First-principles data

compound  space group  system  functional  remark  result
monoclinic ZrO2  P21/c  La on Zr's site next to a vacancy of O, charge 0, spin 1/2, on the O site with 3 Zr at a mean 2.09 Å, about C1 symmetry, nucleus: Zr with 6 O at 2.03 to 2.28 Å, with the most spin  DD-PBE0 on HSE06 geometries  not checked against measurements; the sign means little, as η is near 1  quadrupole interaction constant eQV_zz/h for zirconium-91 45.8 MHz
NbSi2  P6222, hexagonal  Ag diffusion via vacancies, on Si's site, paired with a vacancy of Si, rich limits set by the pure elements or spontaneous vacancies, ignoring other compounds  r2SCAN  this method missed its lab check; diffusion in real samples may be far faster  Q with thermal equilibrium vacancies (Nb-rich limit) 2.37 eV; Q with thermal equilibrium vacancies (Si-rich limit) 3.17 eV
Ag(111)-supported Nb4 cluster  -  lowest form found, unreacted with the surface  PBEsol  the same calculation in r2SCAN+rVV10 missed its lab check  cluster binding energy per atom vs. separated adatoms on the surface (positive = bound) 2.57 eV; dissociation energy for loss of one atom as an isolated adatom 3.50 eV; formation energy per atom with respect to bulk metal 2.04 eV; energy required to break up into separate 2- and 2-atom clusters on the surface 2.84 eV
theta-Al2O3  -  Al-site Mg paired with O-site F (Mg_Al–F_O), charge +1, spin 1/2, on the O site with 3 Al at a mean 1.83 Å and the Al site with 6 O at a mean 1.93 Å, about C1 symmetry, nucleus: Mg with 5 O at 1.93 to 2.10 Å and 1 F at 2.13 Å, part of the defect, 2.1 Å from the atom with the most spin  PBEsol on HSE06 geometries  HSE06, which gave the structure, may spread the hole too far  ²⁵Mg quadrupolar coupling constant CQ -10.1 MHz; atomic spin population (Voronoi partitioning) -0.002 electrons
ordered Hf0.5Zr0.5O2  Pc, monoclinic  O-site N (N_O), on the O site with 2 Hf + 1 Zr neighbours at a mean 2.11 Å, net spin 0 μB at charge +1 and 1 μB at charge 0  r2SCAN  a lower electronic state was found; one charge is never the lowest (negative U); one vibration describes it poorly; the host also self-traps holes; such barriers missed their lab check, and real ones can be far lower  classical hole-capture energy barrier from the crossing of the configuration-coordinate curves, initial charge 0 0.27 eV
MoN  Pnma, orthorhombic  Ca diffusion via vacancies, on Mo's site, paired with a vacancy of Mo, axes b < c < a  r2SCAN  not checked against measurements; the perfect host can distort, which makes this less sure; a structure wasn't relaxed in its final electronic state  impurity–vacancy binding energy (positive if attractive) 0.76 eV
TiTaN2  I41/amd, tetragonal  vacancy-assisted diffusion of substitutional In on N sites, an ordered alloy  PBEsol on r²SCAN geometries  the same calculation in r2SCAN missed its lab check; diffusion in real samples may be far faster  diffusion activation energy at the equilibrium vacancy concentration, N2 reference 3.91 eV
Ru2Al3  I4/mmm, tetragonal  Cr diffusion via vacancies, on Ru's site, paired with a vacancy of Ru  optB86b-vdW on r²SCAN geometries  not checked against measurements; an upper bound; activation energies built on it missed their lab check  migration energy in the (001) plane 2.99 eV; upper bound on the migration barrier for three-dimensional diffusion 6.23 eV; highest saddle-point energy for solute jumps, relative to the most stable solute–vacancy pair 2.70 eV
α-cristobalite SiO2(101) with 4.9 single silanols per nm²  -  etch step (*O)2SiCl2 + HCl(g) + H2O(g) → (*O)SiCl3 + *OH + H2O(g) (HCl breaking the Si-O back bond, with H2O as the proton's relay; once the site has reacted with 1 HCl), 1.63 nm² cell  r²SCAN+rVV10  -  computed thin-slab energy gap before the reaction step, taking surface states into account 6.60 eV; computed Eg (thin slab with surface states, after the step, any gaseous product desorbed) 6.35 eV
reactant complex of the gas-phase ligand exchange NbH3Cp2 + AlCl3 → NbH3CpCl + AlCpCl2  -  singlet  ωB97X-D3(BJ)  -  r_Al–C (bond formed during the reaction) 3.24 Å; Mayer bond order of the Al–C bond formed in the reaction 0.03
a-In-Zn-O (cation ratio In:Zn = 2:1)  -  In atom (bonded to 6 O; 3.07 Å from the defect) at interstitial H (charge -1; as H on metal; nearest metals In at 1.9 Å, In at 2.0 Å, Zn at 2.9 Å, In at 3.1 Å and In at 3.1 Å)  r2SCAN  not checked against measurements; a learned potential made the glass; usually not the lowest form at this charge; without the cell's charged background, about 0.2 eV higher per unit of positive charge; with the core hole its sign may differ  initial-state indium 1s core-electron binding energy minus its mean value in the film without defects -0.15 eV; In 1s binding energy shift in the initial-state approximation, relative to the same atom without the defect 0.03 eV
Mn at the Σ5 (001) twist grain boundary in bcc Mo  -  substituting for Mo, 1.01 solute atoms per nm²  LDA  the functionals differ on the solute's moment  Mn solute magnetic moment 0.08 μB
few-layer WSe2 (N = 6) with AbA BcB CaC BcB AbA BcB stacking  -  sites lettered from the bottom, anions in capitals  LDA  not checked against measurements  vacuum-aligned VBM (upper-side vacuum) -5.040 eV; conduction band minimum relative to the top vacuum level -4.100 eV
dissociation of adsorbed AlH(CH3)2 into adsorbed Al(CH3)2 and H on the F-covered, Al-terminated Al3Ti(110) surface (15.0 F nm⁻²)  -  1.4 nm² cell  harmonic transition-state theory on rev-vdW-DF2  this method missed its lab check on clean surfaces' barriers; the surface itself rearranges; an adsorbed state may be short-lived; the layer has a lower arrangement that the search missed; the saddle has no imaginary mode on a rigid slab; may include a further rebuilding of the surface  log10(k1/s⁻¹), forward step, T = 200 °C 10.5; log10(k1/s⁻¹), forward step, T = 300 °C 10.9; log10(k1/s⁻¹), forward step, T = 400 °C 11.2
non-crystalline In–Ga–Zn oxide with [In]:[Ga]:[Zn] = 1:1:4  -  O atom (bonded to 1 In, 1 Ga and 1 Zn; 2.89 Å from the defect) at an O vacancy (charge 0; the missing O was bonded to 1 In and 3 Zn; nearest metals Zn at 1.5 Å, Zn at 1.6 Å, Zn at 1.6 Å, In at 2.4 Å and Zn at 3.6 Å)  HSE06 on r²SCAN geometries  such values missed their lab check; a learned potential made the glass  NQCC C_Q for ¹⁷O 4.77 MHz
reaction ZrCp2Cl2* + Al(C2H5)3* → Al(C2H5)3Cl* + ZrCp2Cl* on Al-terminated D023-ZrAl3(110)  -  -  optB88-vdW//rev-vdW-DF2  the same calculation in rev-vdW-DF2 missed its lab check  activation barrier with respect to the separately adsorbed reactants 0.43 eV